* Ag4Br2I5Cl (space group Cm): HISS (remark: doubtful: it includes the strain energy of another functional's geometry) mixing enthalpy with respect to Pm Ag2BrCl3 and Pm Ag2BrI3 -28.53 meV per atom